According to PBE0-D3(BJ) on r2SCAN+rVV10 geometries, the reaction Si-OH + NH3 → Si-NH2 + H2O of one molecule with one Si-OH bond in a-SiO2 with OH:Si = 1:6 (Si36O75H6 cell) (at one 1.61 Å bond picked as typical, with the attacked Si bonded to 4 O, and the leaving O to 1 H and 1 Si at an angle of 125° to the bond) (remark: the glass is a bond-switching model) has a theoretical HOMO–LUMO gap at Γ of the initial molecule-free cell of 8.26 eV, a theoretical HOMO–LUMO gap of the reactant-complex cell at Γ of 7.73 eV, a theoretical Γ-point band gap of the cell at the transition state of 7.05 eV and a theoretical cell bandgap at the Γ point after the reaction of 6.80 eV.
At the PBE0-D3(BJ) on r2SCAN+rVV10 geometries level, the reaction Si-H + H2 → Si-H + H2 of one molecule with one Si-H bond in hydrogenated amorphous silicon nitride (a-SiN:H, 20 at.% H, Si44N62H26 supercell) (at one 1.45 Å bond picked as typical, with the attacked Si bonded to 1 H and 3 N, and the leaving H to 1 Si) (remark: the glass is a bond-switching model) shows a theoretical HOMO–LUMO gap at Γ of the initial molecule-free cell of 5.71 eV, a theoretical HOMO–LUMO gap of the reactant-complex cell at Γ of 5.76 eV and a theoretical cell bandgap at the Γ point after the reaction of 5.71 eV.